Calculated properties

Calculations on a shorted metal-ferroelectric-metal structure of Pca2_1 Hf0.5Zr0.5O2(001) with Mo(110) as top and bottom electrodes (8 cation planes thick, ordered alloy, bcc Mo strained to fit the film, abrupt single-domain model, polarization counted from cubic fluorite, with Ta in place of all the outermost cations and 1/2 O added for each outermost cation at its top interface, polarized away from the top interface) with LDA on r2SCAN+rVV10 geometries (remark: the same calculation in HSE06 missed its lab check) yield a Φ_n (P pointing away from the interface) of 1.71 eV, a Φ_n (P pointing toward the interface) of 1.17 eV, a hole Schottky barrier height with polarization pointing away from the interface of 2.30 eV and a depth of the valence-band maximum below the electrode Fermi level (P toward the interface) of 2.84 eV.